Calculated properties

Task: estimate the r2SCAN+rVV10 result for rhombohedral Be₂GaAlSbAsTe₂ (R3m).
Answer: B_0 62 GPa

Task: estimate the r2SCAN result for monoclinic PdPtGaAl (P2₁).
Answer: B_0 180 GPa

Q: What does r2SCAN+U give for tetragonal Ba₂LaFe₂O₆F (P4/nmm)?
A: The B_0 is 121 GPa.

Task: estimate the r2SCAN result for tetragonal Ir₂Ga (P4/mmm).
Answer: B_0 276 GPa

Task: estimate the r2SCAN result for tetragonal Ti₃SnO₈ (P4̄m2).
Answer: B_0 193 GPa

Task: estimate the r2SCAN+U result for Be2NiAl2GeO8 (Pmc21).
Answer: B_0 220 GPa

Q: What does r2SCAN give for HfZrSi (P4/mbm)?
A: The B_0 is 139 GPa.

Task: estimate the r2SCAN+rVV10 result for orthorhombic CsSnBr3 (Pnma).
Answer: B_0 22 GPa